DFT results

Q: What does GGA-PBE give for Ir5CrPr2C2 (P4/mbm)?
A: The E_f is 0.1 eV per atom.

Q: What does r2SCAN meta-GGA give for SrGeTeS6 (P-31c)?
A: The E_f is -0.5 eV per atom.